Simulation summary

At the r²SCAN level, (La, V) co-doped monoclinic HfO2 (P21/c) with 3.12% La and 3.12% V on the cation sites (fully relaxed Hf30LaVO64 supercell, one special quasi-random structure) (remark: not checked against measurements) shows an average ion-clamped dielectric constant ε∞ of 4.67.

According to LAK on r2SCAN geometries, an In atom (bonded to 5 O; 2.63 Å from the defect) at an O vacancy holding two H (charge +2; as one H on metal and a hydroxyl; the missing O was bonded to 2 In and 1 Ga; nearest metals Ga at 1.9 Å, In at 2.2 Å, In at 2.2 Å, In at 3.4 Å and In at 3.7 Å) in a-InGaO (In:Ga = 2:1) (remark: such values missed their lab check, which had only other elements; a learned potential made the glass) has a C_Q (e²qQ/h) of ¹¹⁵In of 275 MHz.

According to rev-vdW-DF2, a supported Nb_3 cluster on a graphene sheet (adsorbed without reacting with the surface) (remark: the same calculation in r2SCAN+rVV10 missed its lab check) has an energy of the heaped or upright form relative to the flat-lying form of 1.12 eV.

At the GGA-PBEsol level, N at the Mo/β-Si3N4 coincidence phase boundary, (110) plane of Mo against (0001) plane of β-Si3N4 (A = 1.05 nm² per solute, coincidence lattice of 15:2 surface meshes, azimuthal rotation 19.5°, Si3N4 strained by 3.6% and 1.5%) (remark: the same calculation in r2SCAN missed its lab check; an idealized interface, with no sites tried inside the Si3N4; the fracture surfaces are metastable; the parted face has a broken bond, near which the guest sits; includes a transfer of charge that parted faces wouldn't have) shows a Rice-Wang strengthening energy per solute atom (positive = strengthening, negative = embrittling), solute remaining on the Si3N4 surface of 1.11 eV.

At the PBEsol with a finer k-mesh on r2SCAN+rVV10 geometries level, a shorted capacitor of polar (Pca21) Hf0.5Zr0.5O2 (111) between Rh(111) electrodes (6 cation planes thick, ordered alloy, fcc Rh strained to fit the film, abrupt single-domain model, polarization counted from cubic fluorite, with 1/2 N added for each outermost cation at its top interface, polarized toward the top interface) (remark: not checked against measurements; includes any change in the interface's reconstruction) shows an excess-N formation energy E_f relative to the stoichiometric interface (μN from N2 at 0 K, uncorrected) of -0.37 eV per N added.

At the r2SCAN on r2SCAN+rVV10 geometries level, an F atom (bonded to C; one of 2 alike) of intact adsorbed CF2 on clean AlN(10-10) surface (surface concentration Γ = 1.08 nm⁻²) (remark: at best metastable, as a reacted form is lower) shows a ground-state Bader charge of F of -0.69 e, a Bader charge on core-ionised F, counting the hole's positive charge of 0.04 e and a number of electrons gained by the adsorbate on core-hole formation from Bader analysis, which overestimates the charge transfer of 0.33.

According to LAK with a full core hole on r2SCAN geometries, an O atom (neighbours Ga at 1.89 Å (which has 4 O), Zn at 1.96 Å (4 O), Zn at 2.08 Å (5 O), Zn at 2.23 Å (4 O)) in a-GaZnO (Ga:Zn = 1:5) (pristine, quenched model 3, 1 eV broadening, energies calibrated against the measured ZnO peak) (remark: such values missed their lab check; a learned potential made the glass) has an O K-edge absorption threshold (taken at a cross-section of 0.25 Mb) of 532.28 eV, a normalized first moment of the O K-edge XAS spectrum over 528–548 eV of 538.28 eV, an O K-edge XANES peak energy (peak 1 of 2) of 534.7 eV and an O K-edge NEXAFS peak energy (2nd peak out of 2) of 545.1 eV.

At the rev-vdW-DF2 level, the band of the C-O stretch of CO bonded to W (the lower in wavenumber of 2 such; 2 modes per cell) at the reacting site after the step W(CO)6 → W(CO)5* + CO* on bare Ru(0001) (1.0 nm² cell) (remark: such values missed their lab check in r2SCAN+rVV10; the product may have lower forms) shows an ω_harm (intensity-weighted mean) of 1995 cm^-1.

At the rev-vdW-DF2 level, the formation of Ta(CH3)(NH2)Cl2* and CH4* from Ta(CH3)2(NH2)Cl2* and H* on the nitrogen-terminated (10-11) facet of ε-TaN (remark: this method missed its lab check; a bond is so stretched that an adsorbate may be little more than its pieces; the barrier may be far too high, as the path may not begin at the reactant's lowest pose) shows a reaction barrier referenced to the separately adsorbed reactants of 1.64 eV.

At the rev-vdW-DF2//r2SCAN+rVV10 level, the etch step (*O)2SiF2 + HCl(g) + NH3(g) → (*O)SiClF2 + *OH + NH3(g) (HCl breaking the Si-O back bond, with NH3 as the proton's relay; once the site has reacted with 1 HF) on single-silanol-terminated (101) surface of α-cristobalite SiO2 with a hydroxyl density of 4.9 nm⁻² (1.63 nm² supercell) (remark: r2SCAN+rVV10 missed its lab check on barriers; a higher saddle may lie on the way; a proton is already shared or passed in the adsorbed state; the saddle covers only a later part of the step) shows an intrinsic activation barrier (referenced to the adsorbed reactants) of 1.33 eV.

At the optB88-vdW//rev-vdW-DF2 level, MoOCl3* → MoCl3* + O* on Mo(110) precovered with 3.6 C2H5/nm² (1.12 nm² surface supercell) (remark: the same calculation in rev-vdW-DF2 missed its lab check on clean surfaces' barriers; it may split as it lands; the layer rearranges into a higher form than its reference, and a lower one may exist; only an estimate, as no saddle converged) shows an activation energy (Ea) relative to the adsorbed reactant state of 0.32 eV.

According to harmonic transition-state theory on r2SCAN+rVV10//rev-vdW-DF2, the reaction Ni(acac)2* → Ni(acac)* + acac* on Al/Ni-terminated NiAl(110) precovered with 1.8 CH3CH(CH2)CH3 per nm² (1.64 nm² cell, acac: acetylacetonate) (remark: the same calculation in rev-vdW-DF2 missed its lab check on clean surfaces' barriers; the barrier may be far too high, as the top wasn't joined to the reactant; no saddle, as the path falls straight to the products; may be too fast, as any rise to the separated fragments isn't counted) has a log10 of the forward rate coefficient in s⁻¹ at 200 °C of 5.1, a log10 of the forward rate coefficient in s⁻¹ at 300 °C of 6.4, a log10 of the forward rate coefficient in s⁻¹ at 400 °C of 7.3 and a log10 of the reactive sticking probability at 300 °C, assuming no blocking by the layer of 0.0.

According to HSE06 on r2SCAN geometries, an O atom (bonded to 1 In, 1 Ga and 1 Zn; 3.41 Å from the defect) at an O vacancy holding two H (charge +2; as one H on metal and a hydroxyl; the missing O was bonded to 1 Ga and 2 Zn; nearest metals Ga at 1.9 Å, Zn at 2.0 Å, Zn at 2.5 Å, Ga at 3.3 Å and Zn at 3.4 Å) in amorphous In-Ga-Zn oxide (In:Ga:Zn = 1:1:2) (remark: such values missed their lab check; a learned potential made the glass; the sign means little, as η is near 1) has a ¹⁷O quadrupole coupling constant (C_Q) of -4.81 MHz.

At the ωB97X-D3(BJ) level, the transition state of the gas-phase ligand exchange SiH(CH3)2(N(CH3)2) + SiH4 → SiH2(CH3)(N(CH3)2) + SiH3CH3 (singlet PES) shows an incipient Si–C bond distance of 2.14 Å and a Mayer bond order of the developing silicon–carbon bond of 0.58.

At the ωB97X-D3(BJ) level, the transition state of the gas-phase oxidative addition Rh(Me-amd)(CO)2 + H2O → RhH(Me-amd)(OH)(CO)2 (singlet path; Me-amd: N,N'-dimethylacetamidinate) shows a breaking O–H bond length of 1.47 Å, a Mayer bond order (MBO) of the O–H bond being broken of 0.31, an incipient Rh–O bond distance of 2.05 Å, a Mayer bond order of the developing rhodium–oxygen bond of 0.61, an incipient Rh–H bond distance of 1.57 Å and a Mayer bond order of the developing rhodium–hydrogen bond of 0.65.

According to r2SCAN with HSE06 band edges, antimony replacing phosphorus in cubic ordered Ga0.75Al0.25P in P-43m (ordered alloy) has an only thermodynamically stable charge state of 0.00 e.

At the harmonic transition-state theory on rev-vdW-DF2 level, Si3H8* → SiH3SiH2SiH2* + H* on Cl-precovered, Si-terminated NbSi2(10-12) (9.1 Cl/nm²) (1.53 nm² surface supercell) (remark: this method missed its lab check on clean surfaces' barriers; the layer has a lower arrangement that the search missed; the surface itself rearranges; the layer rearranges into a higher form than its reference, and a lower one may exist; the search may have missed a lower arrangement of the layer; may include a further rebuilding of the surface; the barrier may be far too high, as the top wasn't joined to the reactant; getting through the layer probably has a higher barrier; no saddle, as the path falls straight to the products; further bonds break past the saddle) shows a log10 of the reactive sticking probability at 300 °C, assuming no blocking by the layer of -8.1.

According to r²SCAN, Ru at the Σ5 (210)[001] symmetric tilt grain boundary in bcc W (substituting for W 0.5 Å from the boundary plane, one solute atom per 0.90 nm²) (remark: this method missed its lab check) has a solute segregation energy, referenced to a substitutional site in bulk W (negative values favour segregation) of -1.43 eV.

According to r²SCAN, the lanthanum–vacancy complex (La_Al–V_O) in sapphire (aluminium oxide) (total spin moment of 0 μB in the +2 charge state and 1 μB in the +1 charge state, with a metastable structure in the +2 charge state) (remark: this method missed its lab check) has a (2+/+) level relative to the valence band maximum of 3.07 eV and a (2+/+) level's depth below the conduction band minimum of 4.08 eV.

According to ωB97M-V/C-PCM//B3LYP-D4 with no outer waters, the reaction of [Ce(C2H4NO2)2(H2O)5]⁺ with C2H4NO2⁻ in water yielding dissolved [Ce(C2H4NO2)3(H2O)3] plus 2 H2O (ligand, in any protonation state: glycinate) (remark: the same calculation in ωB97M-V/SMD missed its lab check) has a log10 K_assoc at T = 25 °C of 11.4.

At the RPBE on r2SCAN geometries level, Ga-for-Hf substitution in amorphous Hf41Si11N48 (avg. over sites) (remark: not checked against measurements; a learned potential made the glass; some hops differ from the host atom's; only 1 site gave a value; sites were chosen for an easy hop of the host's atom) shows a binding energy of the solute–V_Hf pair at neighbouring sites (positive = bound) of -0.07 eV and an activation energy offset from hafnium self-diffusion by vacancy hopping (migration energy difference minus vacancy binding energy) of -0.95 eV.

At the r2SCAN molecular dynamics level, a recoiling O atom in hafnium dioxide (HfO2) (P2₁/c baddeleyite, a < b < c, β = 99°, CN = 3 (Hf), 192-atom box at 0 K, primary knock-on aimed ~3° off [-100], 59° from any bond direction, straight-line track 1.0 Å from the Hf atom lying 3.4 Å ahead) (remark: this method missed its lab check in oxides; the pseudopotentials are a few % off in the closest collision) shows a displacement threshold Td for residual damage of any type of 41.0 eV and a threshold displacement energy for Frenkel pair formation (not necessarily involving the struck atom) of 41.0 eV.

At the r2SCAN molecular dynamics level, the recoil ejection of SiF3 from the surface of hydrogen-terminated silicon (110) surface (one H per topmost atom) after uptake of 3.2 HF per square nanometer (single 5.712 eV recoil event, entire SiF3 fragment knocked perpendicularly away from the surface, initially held by 1 Si–Si bond with its Si atom 0.97 Å lower than the highest atom, lateral cell area 1.25 nm², 0 K) shows a net restoring force F acting on the recoiling SiF3 at 14.8 fs of 2.08 eV/Å, a net restoring force F acting on the recoiling SiF3 at 31.3 fs of 2.27 eV/Å, a net restoring force F acting on the recoiling SiF3 at 49.3 fs of 1.99 eV/Å, a net restoring force F acting on the recoiling SiF3 at 70.3 fs of 1.85 eV/Å, a net restoring force F acting on the recoiling SiF3 at 97.3 fs of 1.06 eV/Å and a net restoring force F acting on the recoiling SiF3 at 133.3 fs of 0.29 eV/Å.

According to PBEsol on r2SCAN geometries, iridium diffusing by the vacancy mechanism in cubic niobium(IV) carbide (NbC) in Fm-3m (on the C sublattice, in a pair with one C vacancy) (remark: the same calculation in r2SCAN missed its lab check; the ideal crystal is unstable in this method) has an extrinsic diffusion activation energy (fixed vacancy concentration) of 2.64 eV.